| Compound | Space group | System | Method | Remark | Result |
|---|---|---|---|---|---|
| tetragonal NbZr2Si2 | P4/mbm | uniaxial strain ∥ [110]: -3.6% | r2SCAN | - | electronic density of states near the Fermi level (within about 0.2 eV) 0.389 states/eV per atom; ΔE vs. the undeformed cell 20.41 meV/atom; axial stress under uniaxial loading (tensile positive) -10.13 GPa |
| NaNbWO6 | P-421m | - | r2SCAN | - | directionally averaged hole effective mass (harmonic mean) 3.369 mₑ; median optical excitation energy 6.069 eV |
| rhombohedral Co3VGe3Si | R3 | - | HSE06 | - | electronic density of states near the Fermi level (within about 0.2 eV) 0.336 states/eV per atom |
| rhombohedral AlIn4N4Sb | R3m | (0001)-plane biaxial strain: +2% | r2SCAN | - | unit-cell parameter a 3.448 Å; unit-cell edge length c 52.53 Å; D_calc 6.118 g/cm³; mean NN distance 2.161 Å; minimum distance from Al to its nearest neighbors 1.862 Å; d_max from Al to its first coordination shell 2.054 Å |
| tetragonal AgCrTi2 | P4/mmm | - | MACE-MPA-0 (machine-learned potential) | doubtful: it relaxed to a cell whose proportions differ from the given one's by over 8% | V/N 15.6 Å^3/atom |
| orthorhombic Pd2CoTa3Ge3 | Amm2 | - | r2SCAN | - | V/N 15.1 Å^3/atom |
| monoclinic K2MgSiTeSe3 | Cm | using the MgTl2SiTeSe3 cell parameters | r²SCANh | - | strong-absorption edge at α = 10 × 10⁴ cm⁻¹ 4.032 eV; reflectance at 589 nm 17.61 %; RI at 589 nm 2.446; 589 nm extinction coefficient 0.000; RI at 193 nm 2.393; 193 nm extinction coefficient 1.916 |
| Sr2IrBiO6 | P-1 | - | LDA | not the ground state | computed band gap E_g 0.00 eV |
| LaYO3 | R-3 | at 6 GPa | HSE06 | - | computed smallest valence-to-conduction band gap at the same k-point 5.984 eV |
| orthorhombic PdSrF5 | Immm | - | SevenNet-0 (machine-learned potential) | doubtful: it relaxed to a cell whose proportions differ from the given one's by over 8%; without LO-TO splitting | ω_max(Γ) 508 cm-1 |
| SiGe4 | R-3m | +2% biaxial strain in the (11-20) plane, other dimensions held | r2SCAN | - | ΔE vs. the undeformed cell 9.344 meV/atom; average in-plane stress (tensile positive) 3.655 GPa |
| monoclinic GaSnF5 | C2/c | - | PBEsol | - | unit-cell parameter a 8.468 Å; unit-cell edge length b 6.838 Å; unit-cell edge length c 7.600 Å; D_calc 4.533 g/cm³; mean NN distance 1.945 Å; β angle of the conventional unit cell 109.3 ° |